{"formula": "cubic CsPbF3", "sg": "Pm-3m", "xc": "r²SCAN+rVV10", "B0 [GPa]": 49}
{"formula": "RbSb5S8", "sg": "Cm", "xc": "r²SCAN+rVV10", "B0 [GPa]": 26}
{"formula": "potassium dysprosium sulfide (KDyS2)", "sg": "R-3m", "xc": "r2SCAN", "B0 [GPa]": 48}
{"formula": "CsH2PO3", "sg": "P21/c", "xc": "r2SCAN", "B0 [GPa]": 16}
{"formula": "strontium palladium platinum arsenide (SrPdPtAs2)", "sg": "P21/c", "xc": "r²SCAN+rVV10", "B0 [GPa]": 104}
{"formula": "spinel ZnRh2O4", "xc": "r2SCAN", "B0 [GPa]": 201}
{"formula": "Li2Ta4O11", "sg": "R-3c", "xc": "r2SCAN", "B0 [GPa]": 170}
{"formula": "yttrium germanide (YGe2)", "sg": "Cmmm", "xc": "PBEsol", "B0 [GPa]": 79}